Relaxed structures from a DFT study of the etch step *AlF + *O + HF(g) + H2O(g) → *AlF-F + *O-H + H2O(g), where F is shared with Al (HF splitting its H-F bond over AlF and O, with H2O as the proton's relay) on fluorinated α-Al2O3(1-102), with 8.2 terminal F and 8.2 bridging F per nm²

They can include metastable forms, forms that only their symmetry keeps from distorting, and reference structures, such as a clean host or a free molecule. Many lattices were held, and may come from another functional. Learned potentials proposed many of the starting structures, and made any amorphous part.

A slab (60 Al, 41 F, 3 H and 71 O atoms), relaxed in r2SCAN+rVV10 with the first 60 atoms held:
175
Lattice="10.7983 0 0 0.6738 11.2722 0 0 0 30" pbc="T T F"
F 8.85 0.266 6
F 0.411 1.904 6.001
F 4.666 2.52 6.001
F 7.025 4.159 6.001
F 0.482 4.775 6.001
F 2.84 6.413 6.001
F 7.095 7.029 6
F 9.453 8.667 6.001
F 2.911 9.284 6.001
F 5.269 10.922 6.001
F 1.98 0.335 7.452
F 6.678 0.714 7.452
F 8.594 2.59 7.452
F 2.493 2.968 7.452
F 4.409 4.844 7.452
F 9.107 5.222 7.452
F 11.023 7.099 7.452
F 4.922 7.477 7.452
F 6.838 9.353 7.452
F 0.738 9.731 7.452
Al 8.525 0.551 7.565
Al 0.829 1.789 7.566
Al 4.34 2.805 7.566
Al 7.442 4.043 7.565
Al 10.954 5.06 7.566
Al 3.258 6.297 7.566
Al 6.769 7.314 7.565
Al 9.871 8.552 7.565
Al 2.585 9.569 7.565
Al 5.686 10.806 7.566
O 10.213 0.896 8.395
O 4.372 1.134 8.395
O 6.029 3.15 8.395
O 10.986 3.389 8.395
O 1.844 5.405 8.395
O 6.802 5.643 8.395
O 8.458 7.659 8.395
O 2.617 7.898 8.395
O 4.273 9.914 8.395
O 9.231 10.152 8.395
Al 2.865 0.33 9.176
Al 6.187 1.45 9.176
Al 9.479 2.585 9.176
Al 2.002 3.704 9.176
Al 5.295 4.839 9.176
Al 8.616 5.959 9.176
Al 1.11 7.094 9.176
Al 4.431 8.213 9.176
Al 7.724 9.348 9.176
Al 11.045 10.468 9.176
O 8.004 1.367 9.489
O 1.796 1.802 9.488
O 3.819 3.622 9.489
O 8.411 4.057 9.489
O 10.433 5.876 9.489
O 4.226 6.311 9.489
O 6.248 8.13 9.489
O 10.84 8.565 9.489
O 2.063 10.385 9.489
O 6.655 10.82 9.489
O 5.906 4.407 10.846
O 7.921 6.245 10.845
O 1.73 6.668 10.849
O 5.491 1.722 10.852
O 10.093 2.146 10.85
O 1.308 3.979 10.851
O 3.744 8.492 10.853
O 8.336 8.924 10.855
O 10.351 10.74 10.856
O 4.152 11.174 10.854
Al 8.592 0.933 11.193
Al 1.106 2.056 11.192
Al 4.403 3.187 11.193
Al 7.721 4.3 11.196
Al 11.021 5.437 11.188
Al 3.546 6.558 11.192
Al 6.837 7.695 11.193
Al 10.154 8.81 11.188
Al 2.654 9.943 11.192
Al 5.971 11.07 11.192
O 7.099 0.091 11.925
O 1.233 0.347 11.92
O 2.909 2.348 11.918
O 7.846 2.588 11.91
O 9.53 4.585 11.854
O 3.655 4.848 11.889
O 5.35 6.862 11.916
O 10.282 7.113 11.895
O 1.161 9.115 11.924
O 6.095 9.367 11.926
Al 3.034 0.643 12.625
Al 6.352 1.769 12.629
Al 9.642 2.917 12.631
Al 2.165 4.034 12.628
Al 5.483 5.144 12.627
Al 8.782 6.256 12.6
Al 1.29 7.39 12.624
Al 4.607 8.523 12.643
Al 7.891 9.647 12.638
Al 11.209 10.785 12.625
O 4.848 0.536 12.973
O 9.456 0.967 12.979
O 0.662 2.798 12.975
O 5.262 3.208 12.971
O 7.287 5.028 12.951
O 1.084 5.487 12.98
O 3.106 7.308 12.972
O 7.717 7.742 12.989
O 9.713 9.557 12.981
O 3.514 9.987 12.977
O 9.389 5.789 14.206
O 2.348 0.891 14.344
O 8.96 3.146 14.331
O 2.738 3.577 14.344
O 4.706 5.367 14.262
O 0.614 7.667 14.332
O 6.926 1.331 14.356
O 5.201 8.108 14.359
O 7.236 9.932 14.361
O 0.997 10.358 14.362
Al 5.444 0.133 14.641
Al 8.748 1.286 14.632
Al 1.275 2.367 14.634
Al 3.734 6.837 14.63
Al 10.343 9.109 14.625
Al 2.828 10.258 14.647
Al 4.593 3.53 14.651
Al 7.942 4.761 14.718
Al 11.091 5.791 14.654
Al 7.069 7.875 14.699
O 7.016 6.241 15.326
O 4.731 1.791 15.44
O 2.206 6.072 15.421
O 2.981 8.565 15.425
O 4.636 10.584 15.428
O 9.598 10.86 15.426
O 10.583 1.595 15.451
O 6.356 3.822 15.462
O 0.534 4.093 15.451
O 8.888 8.368 15.518
Al 2.254 4.391 16.144
Al 8.128 9.984 16.057
Al 3.31 0.913 16.24
Al 6.427 2.18 16.24
Al 9.887 3.202 16.207
Al 1.597 7.643 16.224
Al 4.699 8.876 16.178
Al 11.294 11.191 16.198
F 6.367 0.076 16.427
F 8.273 1.959 16.377
F 2.146 2.364 16.37
F 4.048 4.208 16.353
F 8.722 4.509 16.361
Al 5.835 5.421 16.352
F 10.713 6.638 16.431
F 4.599 6.83 16.358
F 6.55 8.743 16.36
F 11.22 9.109 16.405
F 2.323 11.001 16.378
Al 9.288 7.774 17.318
F 8.075 6.734 17.688
F 8.664 9.471 17.652
F 10.238 0.119 17.782
F 3.669 0.801 17.828
F 6.14 2.325 17.841
F 10.315 3.189 17.827
F 1.996 4.629 17.787
F 2.047 7.465 17.796
F 4.411 9.143 17.768
F 5.935 5.182 17.961
F 10.311 7.703 18.659
H 1.036 5.169 18.776
H 10.354 4.681 18.962
H 10.684 6.308 19.108
O 10.987 5.356 19.299

A slab (60 Al, 41 F, 3 H and 71 O atoms), relaxed in r2SCAN+rVV10 with the first 60 atoms held:
175
Lattice="10.7983 0 0 0.6738 11.2722 0 0 0 30" pbc="T T F"
F 8.85 0.266 6
F 0.411 1.904 6.001
F 4.666 2.52 6.001
F 7.025 4.159 6.001
F 0.482 4.775 6.001
F 2.84 6.413 6.001
F 7.095 7.029 6
F 9.453 8.667 6.001
F 2.911 9.284 6.001
F 5.269 10.922 6.001
F 1.98 0.335 7.452
F 6.678 0.714 7.452
F 8.594 2.59 7.452
F 2.493 2.968 7.452
F 4.409 4.844 7.452
F 9.107 5.222 7.452
F 11.023 7.099 7.452
F 4.922 7.477 7.452
F 6.838 9.353 7.452
F 0.738 9.731 7.452
Al 8.525 0.551 7.565
Al 0.829 1.789 7.566
Al 4.34 2.805 7.566
Al 7.442 4.043 7.565
Al 10.954 5.06 7.566
Al 3.258 6.297 7.566
Al 6.769 7.314 7.565
Al 9.871 8.552 7.565
Al 2.585 9.569 7.565
Al 5.686 10.806 7.566
O 10.213 0.896 8.395
O 4.372 1.134 8.395
O 6.029 3.15 8.395
O 10.986 3.389 8.395
O 1.844 5.405 8.395
O 6.802 5.643 8.395
O 8.458 7.659 8.395
O 2.617 7.898 8.395
O 4.273 9.914 8.395
O 9.231 10.152 8.395
Al 2.865 0.33 9.176
Al 6.187 1.45 9.176
Al 9.479 2.585 9.176
Al 2.002 3.704 9.176
Al 5.295 4.839 9.176
Al 8.616 5.959 9.176
Al 1.11 7.094 9.176
Al 4.431 8.213 9.176
Al 7.724 9.348 9.176
Al 11.045 10.468 9.176
O 8.004 1.367 9.489
O 1.796 1.802 9.488
O 3.819 3.622 9.489
O 8.411 4.057 9.489
O 10.433 5.876 9.489
O 4.226 6.311 9.489
O 6.248 8.13 9.489
O 10.84 8.565 9.489
O 2.063 10.385 9.489
O 6.655 10.82 9.489
O 5.492 1.726 10.846
O 5.905 4.41 10.848
O 7.916 6.237 10.847
O 10.095 2.15 10.85
O 1.311 3.982 10.853
O 1.728 6.665 10.851
O 3.743 8.488 10.851
O 8.334 8.921 10.854
O 10.355 10.743 10.85
O 4.151 11.174 10.852
Al 8.598 0.927 11.19
Al 1.111 2.05 11.193
Al 4.399 3.18 11.186
Al 7.724 4.304 11.188
Al 11.018 5.44 11.193
Al 3.54 6.571 11.192
Al 6.837 7.699 11.197
Al 10.153 8.817 11.192
Al 2.655 9.938 11.191
Al 5.969 11.064 11.189
O 7.101 0.097 11.911
O 1.235 0.342 11.919
O 2.91 2.351 11.918
O 7.848 2.6 11.919
O 9.521 4.584 11.866
O 3.662 4.86 11.919
O 5.345 6.859 11.919
O 10.276 7.111 11.89
O 1.165 9.11 11.914
O 6.09 9.361 11.91
Al 3.034 0.636 12.624
Al 6.356 1.757 12.615
Al 9.653 2.906 12.628
Al 2.153 4.04 12.631
Al 5.464 5.15 12.614
Al 8.786 6.276 12.601
Al 1.281 7.395 12.634
Al 7.894 9.654 12.645
Al 11.211 10.769 12.64
Al 4.623 8.519 12.658
O 4.85 0.545 12.963
O 9.458 0.972 12.973
O 0.669 2.796 12.974
O 5.259 3.213 12.951
O 7.259 5.049 12.969
O 1.074 5.486 12.986
O 3.109 7.307 12.973
O 7.698 7.724 12.988
O 9.717 9.561 12.968
O 3.523 9.979 12.978
O 9.363 5.761 14.212
O 2.355 0.893 14.333
O 6.937 1.345 14.342
O 2.759 3.589 14.348
O 4.774 5.395 14.341
O 0.593 7.664 14.312
O 7.19 9.945 14.302
O 8.975 3.145 14.359
O 5.219 8.067 14.387
O 1.001 10.353 14.351
Al 5.457 0.093 14.626
Al 8.758 1.235 14.633
Al 1.288 2.36 14.636
Al 4.568 3.442 14.602
Al 7.936 4.692 14.631
Al 3.693 6.897 14.65
Al 2.814 10.241 14.644
Al 11.081 5.809 14.68
Al 7.141 7.973 14.736
Al 10.285 9.077 14.658
O 10.599 1.565 15.435
O 4.724 1.785 15.416
O 6.375 3.796 15.372
O 0.535 4.059 15.424
O 2.253 6.068 15.421
O 8.798 8.426 15.421
O 2.979 8.546 15.436
O 4.627 10.582 15.415
O 9.599 10.86 15.439
O 7.146 6.267 15.575
Al 5.626 5.353 16.08
Al 3.3 0.893 16.231
Al 6.437 2.116 16.181
Al 9.925 3.135 16.176
Al 2.222 4.418 16.192
Al 4.689 8.91 16.204
Al 8.202 9.929 16.241
Al 11.295 11.131 16.21
Al 1.527 7.615 16.291
F 6.372 0.124 16.379
F 8.291 1.978 16.372
F 2.167 2.358 16.362
F 4.117 4.238 16.398
F 8.668 4.556 16.394
F 10.836 6.509 16.37
F 4.617 6.805 16.43
F 6.517 8.849 16.353
F 11.232 9.142 16.38
F 2.351 10.997 16.369
Al 7.966 6.049 17.361
F 6.42 5.22 17.673
F 10.339 0.224 17.786
F 3.747 0.818 17.8
F 6.161 2.501 17.754
F 10.217 3.261 17.811
F 1.922 4.627 17.791
F 2.061 7.556 17.837
F 4.395 9.156 17.792
F 8.676 9.911 17.84
F 7.681 7.529 18.006
H 9.881 4.876 18.5
O 9.284 5.657 18.548
H 9.503 8.744 18.641
H 9.731 6.484 18.879
F 10.129 8.086 18.937

A slab (60 Al, 41 F, 3 H and 71 O atoms), relaxed in r2SCAN+rVV10 with the first 60 atoms held:
175
Lattice="10.7983 0 0 0.6738 11.2722 0 0 0 30" pbc="T T F"
F 8.85 0.266 6
F 0.411 1.904 6.001
F 4.666 2.52 6.001
F 7.025 4.159 6.001
F 0.482 4.775 6.001
F 2.84 6.413 6.001
F 7.095 7.029 6
F 9.453 8.667 6.001
F 2.911 9.284 6.001
F 5.269 10.922 6.001
F 1.98 0.335 7.452
F 6.678 0.714 7.452
F 8.594 2.59 7.452
F 2.493 2.968 7.452
F 4.409 4.844 7.452
F 9.107 5.222 7.452
F 11.023 7.099 7.452
F 4.922 7.477 7.452
F 6.838 9.353 7.452
F 0.738 9.731 7.452
Al 8.525 0.551 7.565
Al 0.829 1.789 7.566
Al 4.34 2.805 7.566
Al 7.442 4.043 7.565
Al 10.954 5.06 7.566
Al 3.258 6.297 7.566
Al 6.769 7.314 7.565
Al 9.871 8.552 7.565
Al 2.585 9.569 7.565
Al 5.686 10.806 7.566
O 10.213 0.896 8.395
O 4.372 1.134 8.395
O 6.029 3.15 8.395
O 10.986 3.389 8.395
O 1.844 5.405 8.395
O 6.802 5.643 8.395
O 8.458 7.659 8.395
O 2.617 7.898 8.395
O 4.273 9.914 8.395
O 9.231 10.152 8.395
Al 2.865 0.33 9.176
Al 6.187 1.45 9.176
Al 9.479 2.585 9.176
Al 2.002 3.704 9.176
Al 5.295 4.839 9.176
Al 8.616 5.959 9.176
Al 1.11 7.094 9.176
Al 4.431 8.213 9.176
Al 7.724 9.348 9.176
Al 11.045 10.468 9.176
O 8.004 1.367 9.489
O 1.796 1.802 9.488
O 3.819 3.622 9.489
O 8.411 4.057 9.489
O 10.433 5.876 9.489
O 4.226 6.311 9.489
O 6.248 8.13 9.489
O 10.84 8.565 9.489
O 2.063 10.385 9.489
O 6.655 10.82 9.489
O 10.093 2.146 10.85
O 5.906 4.407 10.846
O 7.921 6.245 10.844
O 1.73 6.668 10.849
O 5.491 1.722 10.852
O 1.308 3.979 10.851
O 3.744 8.492 10.853
O 8.336 8.924 10.855
O 10.351 10.74 10.856
O 4.151 11.174 10.854
Al 8.592 0.933 11.193
Al 1.106 2.056 11.192
Al 4.403 3.187 11.193
Al 7.721 4.301 11.196
Al 11.02 5.437 11.188
Al 3.546 6.558 11.192
Al 6.837 7.695 11.193
Al 10.153 8.81 11.188
Al 2.654 9.943 11.191
Al 5.971 11.07 11.192
O 7.099 0.091 11.924
O 1.233 0.347 11.92
O 2.909 2.348 11.919
O 7.846 2.588 11.91
O 9.53 4.585 11.855
O 3.655 4.848 11.888
O 5.35 6.862 11.916
O 10.282 7.113 11.896
O 1.161 9.115 11.923
O 6.095 9.367 11.926
Al 3.034 0.643 12.625
Al 6.353 1.77 12.628
Al 9.643 2.918 12.63
Al 2.165 4.035 12.628
Al 5.483 5.145 12.627
Al 8.782 6.256 12.6
Al 1.29 7.391 12.624
Al 4.607 8.524 12.643
Al 7.891 9.648 12.638
Al 11.209 10.785 12.625
O 4.848 0.535 12.973
O 9.456 0.967 12.979
O 0.662 2.798 12.975
O 5.262 3.208 12.971
O 7.287 5.028 12.951
O 1.084 5.487 12.981
O 3.106 7.308 12.972
O 7.717 7.742 12.99
O 9.713 9.557 12.981
O 3.514 9.987 12.978
O 9.389 5.789 14.206
O 2.348 0.891 14.345
O 8.96 3.146 14.331
O 2.738 3.577 14.345
O 4.706 5.367 14.261
O 0.615 7.667 14.333
O 6.926 1.331 14.355
O 5.201 8.108 14.358
O 7.235 9.933 14.361
O 0.997 10.358 14.362
Al 5.444 0.133 14.64
Al 8.748 1.287 14.632
Al 1.275 2.367 14.635
Al 3.735 6.837 14.63
Al 10.343 9.109 14.624
Al 2.827 10.258 14.647
Al 4.594 3.531 14.651
Al 7.942 4.761 14.718
Al 11.091 5.792 14.655
Al 7.069 7.875 14.699
O 7.017 6.241 15.329
O 4.732 1.791 15.44
O 2.207 6.072 15.421
O 2.981 8.566 15.426
O 4.636 10.585 15.428
O 9.598 10.86 15.426
O 10.584 1.596 15.452
O 6.357 3.822 15.463
O 0.534 4.093 15.451
O 8.889 8.368 15.518
Al 2.255 4.391 16.144
Al 8.128 9.985 16.056
Al 3.31 0.913 16.24
Al 6.427 2.18 16.242
Al 9.888 3.202 16.209
Al 1.597 7.644 16.224
Al 4.699 8.877 16.179
Al 11.293 11.191 16.199
F 6.367 0.077 16.427
F 8.273 1.96 16.377
F 2.147 2.365 16.37
F 4.049 4.21 16.353
F 8.722 4.509 16.362
Al 5.835 5.421 16.354
F 10.715 6.637 16.432
F 4.599 6.831 16.358
F 6.55 8.744 16.36
F 11.221 9.109 16.405
F 2.322 11.001 16.379
Al 9.288 7.775 17.319
F 8.074 6.736 17.689
F 8.664 9.472 17.652
F 10.232 0.119 17.783
F 3.668 0.802 17.829
F 6.14 2.329 17.843
F 10.315 3.189 17.829
F 1.999 4.628 17.788
F 2.047 7.465 17.797
F 4.41 9.146 17.768
F 5.934 5.186 17.964
F 10.312 7.702 18.66
H 1.041 5.169 18.781
H 10.361 4.677 18.97
H 10.687 6.306 19.113
O 10.993 5.355 19.304

A slab (60 Al, 41 F, 1 H and 70 O atoms), relaxed in r2SCAN+rVV10 with the first 60 atoms held:
172
Lattice="10.7983 0 0 0.6738 11.2722 0 0 0 30" pbc="T T F"
F 8.85 0.266 6
F 0.411 1.904 6.001
F 4.666 2.52 6.001
F 7.025 4.159 6.001
F 0.482 4.775 6.001
F 2.84 6.413 6.001
F 7.095 7.029 6
F 9.453 8.667 6.001
F 2.911 9.284 6.001
F 5.269 10.922 6.001
F 1.98 0.335 7.452
F 6.678 0.714 7.452
F 8.594 2.59 7.452
F 2.493 2.968 7.452
F 4.409 4.844 7.452
F 9.107 5.222 7.452
F 11.023 7.099 7.452
F 4.922 7.477 7.452
F 6.838 9.353 7.452
F 0.738 9.731 7.452
Al 8.525 0.551 7.565
Al 0.829 1.789 7.566
Al 4.34 2.805 7.566
Al 7.442 4.043 7.565
Al 10.954 5.06 7.566
Al 3.258 6.297 7.566
Al 6.769 7.314 7.565
Al 9.871 8.552 7.565
Al 2.585 9.569 7.565
Al 5.686 10.806 7.566
O 10.213 0.896 8.395
O 4.372 1.134 8.395
O 6.029 3.15 8.395
O 10.986 3.389 8.395
O 1.844 5.405 8.395
O 6.802 5.643 8.395
O 8.458 7.659 8.395
O 2.617 7.898 8.395
O 4.273 9.914 8.395
O 9.231 10.152 8.395
Al 2.865 0.33 9.176
Al 6.187 1.45 9.176
Al 9.479 2.585 9.176
Al 2.002 3.704 9.176
Al 5.295 4.839 9.176
Al 8.616 5.959 9.176
Al 1.11 7.094 9.176
Al 4.431 8.213 9.176
Al 7.724 9.348 9.176
Al 11.045 10.468 9.176
O 8.004 1.367 9.489
O 1.796 1.802 9.488
O 3.819 3.622 9.489
O 8.411 4.057 9.489
O 10.433 5.876 9.489
O 4.226 6.311 9.489
O 6.248 8.13 9.489
O 10.84 8.565 9.489
O 2.063 10.385 9.489
O 6.655 10.82 9.489
O 10.093 2.145 10.845
O 5.905 4.404 10.841
O 7.92 6.248 10.84
O 5.49 1.726 10.852
O 1.309 3.987 10.858
O 1.728 6.662 10.865
O 3.735 8.489 10.855
O 8.345 8.921 10.853
O 10.353 10.731 10.862
O 4.153 11.173 10.851
Al 8.594 0.929 11.192
Al 1.108 2.06 11.193
Al 4.398 3.186 11.198
Al 7.716 4.295 11.19
Al 11.022 5.438 11.188
Al 3.548 6.552 11.195
Al 6.833 7.698 11.188
Al 10.165 8.802 11.195
Al 2.649 9.948 11.194
Al 5.973 11.075 11.192
O 7.101 0.088 11.907
O 1.232 0.344 11.919
O 2.907 2.346 11.916
O 7.849 2.59 11.902
O 9.534 4.588 11.855
O 3.648 4.842 11.873
O 5.348 6.863 11.902
O 10.29 7.103 11.914
O 1.164 9.104 11.931
O 6.097 9.369 11.917
Al 3.041 0.645 12.623
Al 6.349 1.784 12.628
Al 9.638 2.914 12.624
Al 5.474 5.133 12.611
Al 8.764 6.254 12.581
Al 1.309 7.382 12.65
Al 4.601 8.531 12.624
Al 7.901 9.657 12.62
Al 11.21 10.781 12.633
Al 2.179 4.033 12.654
O 7.276 5.028 12.936
O 4.85 0.536 12.97
O 9.453 0.964 12.971
O 0.657 2.796 12.958
O 5.267 3.218 12.993
O 3.119 7.302 13.006
O 7.719 7.749 12.975
O 9.716 9.537 13.003
O 3.516 9.99 12.974
O 1.105 5.493 13.052
O 4.712 5.379 14.211
O 9.331 5.793 14.191
O 2.356 0.888 14.339
O 6.941 1.32 14.312
O 8.956 3.161 14.327
O 5.221 8.125 14.332
O 2.737 3.563 14.354
O 0.657 7.65 14.373
O 7.248 9.93 14.351
O 1.004 10.346 14.357
Al 5.464 0.176 14.643
Al 8.74 1.297 14.626
Al 1.263 2.349 14.604
Al 3.882 6.861 14.645
Al 2.836 10.267 14.646
Al 4.638 3.619 14.728
Al 7.895 4.736 14.698
Al 10.981 5.741 14.663
Al 7.045 7.923 14.652
Al 10.344 9.116 14.66
O 7.077 6.292 15.312
O 10.567 1.577 15.405
O 0.545 4.07 15.415
O 3.011 8.578 15.438
O 4.648 10.602 15.432
O 9.597 10.852 15.422
O 4.772 1.809 15.46
O 6.405 3.884 15.553
O 8.868 8.367 15.61
O 2.533 6.077 15.71
Al 8.116 10.037 16.042
Al 3.34 0.928 16.237
Al 9.895 3.199 16.221
Al 2.237 4.206 16.232
Al 1.515 7.713 16.186
Al 4.68 8.934 16.247
Al 11.295 11.213 16.213
Al 6.41 2.254 16.336
F 10.916 6.477 16.326
F 6.526 8.791 16.336
F 6.356 0.099 16.409
F 8.251 1.963 16.358
F 2.101 2.311 16.38
F 4 4.059 16.387
F 8.753 4.554 16.38
F 11.215 9.136 16.399
F 2.317 11.003 16.379
F 4.832 6.911 16.463
H 2.753 6.22 16.696
Al 6.277 5.723 16.763
Al 8.902 7.831 17.418
F 7.549 6.809 17.697
F 2.181 7.511 17.696
F 8.434 9.524 17.716
F 10.173 0.049 17.784
F 3.686 0.807 17.825
F 10.379 2.957 17.766
F 1.912 4.7 17.767
F 4.461 9.21 17.842
F 6.203 2.259 17.951
F 5.786 4.989 18.126
F 10.129 7.558 18.44
